Si(100)-(2×1), with one Cl on each dimer atom, etch step (*Ge)(*Si)SiCl2 + HCl(g) → (*Ge)SiCl3 + *SiH (HCl breaking the Si-Si back bond; once the site has reacted with 1 Cl2; Ge in place of one of the site's Si neighbours), 1.18 nm² cell; HSE06-D3(BJ)//r2SCAN+rVV10 (remark: not checked against measurements; includes the strain of a crowded layer); energy of adsorption before reaction (negative = favourable): -0.18 eV; E(product) − E(separated reactants): -0.18 eV
OH-terminated amorphous SiO2 (4.1 OH/nm²), reaction O-H* + SiCl4 → O-SiCl3* + HCl (first ligand exchange), cell cross-section 1.45 nm² parallel to the surface; rev-vdW-DF2//r2SCAN+rVV10 (remark: not checked against measurements; one patch of a glass that a learned potential made); ΔE_ads before reaction (negative if bound): -0.56 eV; energy of the separated products relative to the separated reactants: -0.26 eV; energy change from the separated reactants to the separated products, at the energetically preferred site found: -0.55 eV; reaction energy to the adsorbed product state, referenced to the separated reactants, before desorption: -0.57 eV; E_des of the gaseous product: 0.31 eV